| Crystal | System | Method | Shortest bond length of Sc at its most favorable position at the domain wall [angstrom] | QB(Sc), lowest-energy site at the wall [e] | Shortest scandium bond in the energetically preferred domain [angstrom] | Bader charge of Sc in its preferred domain [e] |
|---|---|---|---|---|---|---|
| wurtzite AlN with Sc on an Al site paired with a vacant N site at the 180° domain wall on (21-30) | IDB* domain wall, kink-to-kink distance 2½ cells, step carried by the kinks already present, charge +1, two-site defect at (0.333, 0.667, 0) and (-0.333, 0.333, 0) of the nonpolar parent unit cell, planar defect density of 1 per 123 Å² of wall | r2SCAN+rVV10 | 2.01 | 1.81 | 2.01 | 1.80 |